Calculated properties

- Pb3Cd2SeTe4 (R-3m), (11-20) surface, 6.6 Å film: DFT-PBE ionization potential (IP) 4.44 eV
- Ga2AlSb3 (P3m1), (11-20) surface plane, 8.8 Å film: SCAN ionization potential (IP) 4.79 eV
- BN (P-6m2), sheet, 2 layers: DFT-HSE06 (remark: doubtful) ionization potential (IP) 6.64 eV
- SnPtS2Se2 (Pm), isolated sheet, 3 layers: DFT (LDA) (remark: doubtful) ionization potential (IP) 5.29 eV
- As, substitutional Te in a sheet, 1 in 32: MS2 (remark: doubtful) ionization potential (IP) 4.20 eV
- Al2GeSiO7 (Cm), (010) surface, 3.9 Å film: PBE0@PBE ionization potential (IP) 7.45 eV
- ordered Sn0.5Ge0.5 (P63mc), (10-10) surface plane, 7.4 Å film, hydrogen-capped: rev-vdW-DF2 ionization potential (IP) 4.70 eV
- PbSe (Cmcm), isolated sheet, 1 layer: DFT-PBE ionization potential (IP) 4.38 eV
- MgCd3S2Te2 (R3m), (11-20) surface plane, 8.7 Å film: DFT-PBEsol ionization potential (IP) 5.62 eV
- ordered In0.5Ga0.5Se (Pm), isolated sheet, 2 layers: rVV10 ionization potential (IP) 5.66 eV
- In2Ga4Se3S3 (Cm), isolated sheet, 2 layers: r2SCAN+D3(BJ) (remark: doubtful) ionization potential (IP) 6.07 eV
- CaMg2Sb2, (0001) thin film, about 8 Å thick, with Pb for the outermost Mg: DFT-PBEsol ionization potential (IP) 3.24 eV
- ordered GaTe0.5Se0.5 (R3m), isolated sheet, 1 layer: vdW-DF2 (remark: doubtful) ionization potential (IP) 5.05 eV
- Ga3As2P (I-4m2), (100) surface plane, 8.0 Å film: DFT-r2SCAN ionization potential (IP) 5.30 eV
- ZrO2 (Pca21), (100) surface plane, 7.9 Å film: DFT-PBEsol ionization potential (IP) 7.34 eV
- InGaNAs (R3m), (11-20) surface plane, 5.4 Å film: DFT-PBEsol ionization potential (IP) 4.70 eV
- β-Ge3N4, (0001) surface plane, 6.2 Å film: PBE+D3 ionization potential (IP) 6.18 eV
- ScAlO3 (C2/m), (001) surface plane, 19.2 Å film: DFT (LDA) ionization potential (IP) 6.46 eV
- SnGeSe2 (Pmc21), sheet, 2 layers: DFT (LDA) (remark: doubtful) ionization potential (IP) 4.31 eV
- In4NAs3 (R3m), (11-20) surface plane, 8.1 Å film: DFT-r2SCAN ionization potential (IP) 5.26 eV
- ordered Sn0.5Si0.5O2 (Cmmm), (010) surface plane, 6.4 Å film: PBE0@PBE ionization potential (IP) 9.24 eV
- ordered Cd0.5Zn0.5S (R3m), (11-20) surface plane, 3.9 Å film: DFT (LDA) ionization potential (IP) 6.29 eV
- ordered Mg0.25Zn0.75O (Cm), (010) surface plane, 6.5 Å film: HSE06@PBE ionization potential (IP) 7.39 eV
- α-cristobalite SiO2 (P41212), (001) surface, 7.1 Å film: HSE06@PBE ionization potential (IP) 9.50 eV; vs lab value: SiO2 (amorphous): ionisation energy = 9.4 eV